DFT results

Task: estimate the HSE result for Y2Mn2O7 [Fd-3m].
Answer: computed Eg^dir 2.71 eV and computed band-gap energy (incl. SOC) 2.70 eV

Task: estimate the HSE result for Nb2Pd3Se8 [Pbam].
Answer: computed Eg^dir 1.08 eV

Task: estimate the derived from AMSET without the carriers' screening of phonons (r2SCAN's bands fitted to HSE06's, with spin-orbit coupling), and from the phonons' Boltzmann equation (r2SCAN) result for chalcopyrite MgGeP2.
Answer: ZT_max (p-type, T = 300 K, calculated κph) 0.0127

Task: estimate the r²SCAN result for CuMg2CoN2 [Pmmm].
Answer: heat of formation -0.33 eV atom⁻¹

Q: What does r²SCAN give for Na2AgSb [Cmcm]?
A: The maximum directional lattice thermal conductivity at 300 K from the Boltzmann transport equation with r2SCAN is 1.64 W/mK.

Q: What does r²SCAN give for a Ta4CoC2(10-12) slab [P6_3/mmc] (remark: perhaps lowered by a distortion)?
A: The specific surface energy is 2.67 J/m².

Task: estimate the r²SCAN result for CuCr2Te4 [Fd-3m].
Answer: heat of formation -0.40 eV atom⁻¹

Q: What does r2SCAN+U give for CaLaFeSnO6 [Pc]?
A: The incompressibility is 171 GPa.